DFT results

At the HSE06 level, substitutional Ca on the Zr site (Ca<sub>Zr</sub>) in monoclinic zirconium(IV) oxide (P2<sub>1</sub>/c, monoclinic) (charge -1, spin 1/2, about C1 symmetry, nucleus: Zr with 7 O at 2.04 to 2.24 Å, 2.12 Å from the atom with the most spin) (remark: this charge is never the stable one; the isotropic part is numerically unsure by about 3 MHz; the isotropic part lacks core polarization) shows an isotropic ⁹¹Zr hyperfine coupling a of 12.2 MHz.

At the PBEsol on HSE06 geometries level, La on Zr's site next to La on Zr's site in HfZrO4 (Pc) (polar orthorhombic phase, Hf and Zr in alternate (001) planes, charge -1, spin 1/2, about C1 symmetry, nucleus: Zr with 7 O at 2.02 to 2.28 Å, 2.12 Å from the atom with the most spin) (remark: this charge is never the stable one; the isotropic part is numerically unsure by about 3 MHz; the isotropic part lacks core polarization) shows an isotropic ⁹¹Zr hyperfine coupling a of 10.8 MHz.